PBEsol run on tetragonal GaLa3 (space group P4/mmm, no. 123) finished: bulk elastic modulus = 35 GPa
SevenNet-0 (machine-learned potential) run on orthorhombic Sn2NiCu4Au (space group Amm2, no. 38) finished: bulk elastic modulus = 125 GPa
PBEsol run on orthorhombic GaNiPdAu (space group Pmmm, no. 47) (remark: doubtful: it relaxed to a cell whose proportions differ from the given one's by over 8%) finished: bulk elastic modulus = 185 GPa
r²SCAN run on tetragonal MnTa4 (space group I4/m, no. 87) finished: bulk elastic modulus = 217 GPa